Calculated properties

Formula, Symmetry, Case, Theory, Remark, Result, experiment
ZrCoGe, "P-62m, #189", "neutral Co-site vacancy (V_Co), in the cobalt-rich limit", r2SCAN, -, energy of formation 1.5 eV, -
ReTe2Cl12, "P-1, #2", -, a test of r2SCAN+rVV10's magnetic order (no splitting calculated), -, HSE06 mean altermagnetic band splitting 0.000 eV, -
LaAlTiO5, "C2/c, #15", treated as non-magnetic, r2SCAN, -, density 4.89 g/cm³; E_coh per atom 6.80 eV atom⁻¹, -
Ca3ScTiO6, "R-3c, #167", -, HSE06, -, calculated Eg (direct) 2.02 eV, -
GeMo2O7, P21/c, -, r2SCAN+rVV10, -, ΔHf -2.0 eV atom⁻¹, -
Mg2Cd3S5, "C2, #5", -, HSE06, -, calculated Eg (direct) 3.01 eV; calculated Eg (with SOC) 3.00 eV, -
SrMnWO6, "P-31c, #163", -, r2SCAN+U, the magnetic order is undecided, magnetic moment 0.0 μB/atom, -
InMoO3, "R3c, #161", -, r2SCAN, -, density 6.99 g/cm³; signed distance to the hull of all other phases (positive above) 185 meV atom⁻¹; E_coh per atom 5.01 eV atom⁻¹, -
MnPdGe2, "Pmn21, #31", -, r2SCAN, -, ΔHf -0.3 eV atom⁻¹, -
BiNi2AlO6, "P21, #4", -, r2SCAN+U+rVV10, -, volume per atom 11 Å³ per atom, -
AlF3, R3m, -, r2SCAN, -, ε∞ (r2SCAN) 1.80, -
RhPtZn2, "P4/mmm, #123", -, r2SCAN, -, G 75 GPa; modulus of elasticity in tension 201 GPa, -
alpha-tin(II) tungstate, -, -, GW (G0W0@r2SCAN), -, calculated band-gap energy 2.9 eV, "band gap 1.7 eV (α (orthorhombic), indirect, approximate)"
Ti5Ge, "P21/m, #11", -, r2SCAN, -, maximum local magnetic moment 0.53 μ_B; magnetic polarization J 0.00 T; abs((N_↑ − N_↓)/(N_↑ + N_↓)) at EF 0.00 %; ferromagnetic stabilization energy relative to the lowest competing magnetic order -8 meV per magnetic atom, -
(110)-oriented aluminum orthophosphate surface, "P21, #4", -, r2SCAN, -, E_surf 0.7 J/m², -
Fe2ZnGa, "P4/mmm, #123", -, r2SCAN, -, bulk modulus 139 GPa, -
BaSrTiF6, "P21, #4", -, "PET-OMat, harmonic, on a structure that the potential relaxed and DFT didn't", -, "lowest zone-center optical phonon frequency (MLIP, imaginary shown as negative) -37 cm^-1; highest Γ-point phonon frequency without LO-TO splitting (machine-learning potential) 420 cm^-1; minimum phonon frequency over cell-doubling q-points with a machine-learned interatomic potential (negative values denote imaginary frequencies) -40 cm^-1; largest imaginary phonon frequency from a machine-learning potential (given as negative, 0 if none) -40 cm^-1; highest phonon frequency from a machine-learned interatomic potential 420 cm^-1", -
Sr2Cu3O5, Cmmm, -, r2SCAN+U, -, G 57 GPa; modulus of elasticity in tension 148 GPa, -
Na4MoSe5, "P-1, #2", -, r2SCAN, -, volume per atom 28 Å³ per atom, -
NiBF6, "P1, #1", -, r2SCAN+U, -, volume per atom 13 Å³ per atom, -
Sc4Ru2CdZn, "P4/mmm, #123", -, r2SCAN+rVV10, -, volume per atom 18 Å³ per atom, -
MgAlSb, P3m1, -, r2SCAN+rVV10, -, density 3.88 g/cm³; signed distance to the hull of all other phases (positive above) 56 meV atom⁻¹; E_coh per atom 3.06 eV atom⁻¹; density of states at the Fermi level 0.13 per eV per atom, -
Ta2VC2, "R-3m, #166", compare: mixture, PBEsol, -, volume V from the PBE functional revised for solids (PBEsol) 11.68 Å³ per atom; PBEsol formation enthalpy ΔHf at 0 K -0.596 eV atom⁻¹, -
V2AgZn4Ga, "P4/mmm, #123", -, r2SCAN+rVV10, -, maximum local magnetic moment 2.34 μ_B; magnetic polarization J 0.00 T; abs((N_↑ − N_↓)/(N_↑ + N_↓)) at EF 0.00 %, -